Calculated properties

Task: estimate the PET-MAD-S 1.6 (machine-learned potential) result for Au4NCl (I-4m2).
Answer: ΔHf 0.53 eV atom⁻¹

Task: estimate the SevenNet-0 (machine-learned potential) result for CuGe2SnO5 (P3m1) (remark: doubtful: it includes the strain energy of another functional's geometry).
Answer: ΔHf -0.99 eV atom⁻¹

Task: estimate the MACE-MPA-0 (machine-learned potential) result for MgCd3Zn4O8 (P3m1).
Answer: ΔHf -1.53 eV atom⁻¹

Task: estimate the DFT-PBEsol result for AgLiH2 (R-3m).
Answer: ΔHf -0.07 eV atom⁻¹

Q: What does rev-vdW-DF2 give for SnHgS2 (P-6m2)?
A: The ΔHf is -0.15 eV atom⁻¹.

Task: estimate the DFT-r2SCAN result for a 2D sheet of Pt2Se3S (remark: doubtful: it includes the strain energy of another functional's geometry).
Answer: ΔHf -0.44 eV atom⁻¹

Task: estimate the DFT-PBE result for cubic perovskite ZrSrO3.
Answer: ΔHf -3.27 eV atom⁻¹
In the lab, ZrSrO3 (Pnma) shows a formation enthalpy of -422.6 kcal/mol (298 K).

Q: What does DFT-r2SCAN give for GeIn2S2Te2 (I-4m2)?
A: The ΔHf is -0.25 eV atom⁻¹.